Simulation summary

* P6/mmm LaCu2(0001) on P63/mmc Al5C3N(0001): r2SCAN+rVV10 with HSE06 band edges (remark: this method failed a lab check: a barrier's change between two metals on one substrate) n-type SBH 0.866 eV, p-type SBH 1.44 eV
* NaCl-type PaAs (100) on a cubic BaO (100) substrate: r2SCAN+rVV10 with HSE06 band edges (remark: this method failed a lab check: a barrier's change between two metals on one substrate) n-type SBH -0.0260 eV, p-type SBH 3.25 eV